First-principles data

KCu2PdBr8 [P-1]
functional: r2SCAN+rVV10
mean atomic volume: 29.1 A^3/atom